Calculated properties

BEEF-vdW on rev-vdW-DF2 geometries gives an ordered monolayer of the carboxylic acid C13H26O2 (R-COOH → RCOO* + ½ H2, R = dodecyl) on bare Ni(111) substrate (4.81 molecules per nm², 1 per cell) (remark: not checked against measurements) a per-molecule reaction energy ΔE_r (from the uncoated surface and gaseous reactant, ΔE_r < 0 favorable) of -1.36 eV and a WF of the uncoated surface of 5.28 eV.

r²SCAN+rVV10 on rev-vdW-DF2 geometries gives an ordered monolayer of the phosphonic acid C11H25O3P (R-PO(OH)2 → RPO3H* + H*, R = undecyl, H* on a surface anion) on bare ZnO(101̄0) in the wurtzite structure (3.98 molecules per nm², 2 per cell) (remark: not checked against measurements; a proton has passed between the heads, so the equation gives their average form) a per-molecule reaction energy ΔE_r (from the uncoated surface and gaseous reactant, ΔE_r < 0 favorable) of -3.98 eV.

r²SCAN+rVV10 on rev-vdW-DF2 geometries gives an ordered monolayer of the phosphonic acid C7H9O3P (R-PO(OH)2 → RPO3H* + ½ H2, R = benzyl) on bare Al(111) (4.15 molecules per nm², 2 per cell) (remark: not checked against measurements; a thicker slab binds a little more weakly) a per-molecule reaction energy ΔE_r (from the uncoated surface and gaseous reactant, ΔE_r < 0 favorable) of -2.78 eV.

r²SCAN+rVV10 on rev-vdW-DF2 geometries gives an ordered monolayer of the sulfonic acid C6H6O3S (R-SO3H → RSO3* + H*, R = phenyl, H* on a surface anion) on unpassivated (010) face of β-Ga₂O₃ (4.37 molecules per nm², 3 per cell) (remark: not checked against measurements; the uncoated surface has a lower, rebuilt form) a per-molecule reaction energy ΔE_r (from the uncoated surface and gaseous reactant, ΔE_r < 0 favorable) of -3.16 eV.